First-principles data

trigonal ordered MgAuAs₀.₅Sb₀.₅ (P3m1) was studied in r2SCAN, where its electronic density of states near the Fermi level (within about 0.2 eV) equals 0.175 states/eV per atom.

Within HSE06, tetragonal GaNi₂Ti (P4/mmm) (on the lattice of TiNi2Al) is found to have an electronic density of states near the Fermi level (within about 0.2 eV) of 0.451 states/eV per atom and a mean Fermi speed of 4.100 10⁵ m/s.

hexagonal GaCoU (P6̄2m) was studied in r2SCAN (remark: doubtful), where its electronic density of states near the Fermi level (within about 0.2 eV) equals 0.706 states/eV per atom, its spin polarization ratio near the Fermi energy equals 8.45 % and its maximum local spin moment equals 1.810 μB.

Within r2SCAN, hexagonal Cu₆TaTi₂ (P6/mmm) (at 1.5 GPa) is found to have an electronic density of states near the Fermi level (within about 0.2 eV) of 0.466 states/eV per atom.

tetragonal Ni₄ZrMg₂Ge (P4/mmm) was studied in SOGGA, where its electronic density of states near the Fermi level (within about 0.2 eV) equals 0.603 states/eV per atom.

Within r2SCAN, orthorhombic SnAlAgSc (Pmmm) is found to have an electronic density of states near the Fermi level (within about 0.2 eV) of 0.307 states/eV per atom, a mean Fermi speed of 7.886 10⁵ m/s, a shear modulus (VRH average) of 45.85 GPa, a VRH Young's modulus of 116.7 GPa, an isotropic Poisson ratio (VRH) of 0.273 and a longitudinal sound speed in the polycrystalline material of 4.793 km/s.

Within OFR2, orthorhombic InPSTe₂ (Imm2) (at 2 GPa) is found to have an electronic density of states near the Fermi level (within about 0.2 eV) of 0.401 states/eV per atom.

Within PBEsol, tetragonal CoMo₃V₄ (P4/mmm) is found to have an electronic density of states near the Fermi level (within about 0.2 eV) of 0.929 states/eV per atom, a spin polarization ratio near the Fermi energy of 16.50 % and a maximum local spin moment of 0.851 μB.